DFT results

r2SCAN predicts that an interstitial O2 molecule in amorphous In-Ga-Zn oxide (In:Ga:Zn = 2:3:1) (charge 0, as a triplet O2 molecule, with O bonded to no metal, and O bonded to Zn at 2.21 Å) (remark: a learned potential made the glass) has an O–O bond distance of 1.226 Å, a harmonic frequency of the defect's highest localized mode with the host clamped of 1420 cm^-1 and a mean atoms-in-molecules (AIM) charge of that oxygen of -0.10 e.